Computed values

1. IrCo2Ga [F-43m]: MACE-MPA-0 (machine-learned potential) formation energy -0.11 eV atom⁻¹
2. SnSi2N4 [Pm]: r2SCAN+rVV10 electron effective mass 0.38 m_e